First-principles data

Al₄Cl₄SSe₃ (P1) was studied in HSE06+D3, where its avg. distance from Se to its 3 NNs equals 2.426 Å.
CsH₄KRb₂ (Cmmm) was studied in PET-OMAD-S (machine-learned potential) (remark: without LO-TO splitting), where its ω_max(Γ) equals 699 cm-1.